## ruthenium in Fm-3m, no. 225, under uniaxial tension along [100], all other stress components relaxed
r2SCAN results
remark: past the first instability in r2SCAN
smallest ruthenium–ruthenium separation at maximum stress between atoms that were neighbours at zero strain: 2.54 Å
largest separation of initially neighboring ruthenium atoms at the highest stress reached: 2.93 Å